Calculated properties

- GaN, pair made of Cd substituting for Ga and Mn substituting for Ga, charge 0, spin 3/2, about Cs symmetry, nucleus: Mn with 4 N at 1.79 to 1.94 Å, part of the defect and with the most spin: PBEsol on HSE06 geometries (remark: not checked against measurements; the sign means little, as η is near 1) ⁵⁵Mn NQCC (eQV_zz/h) 63.9 MHz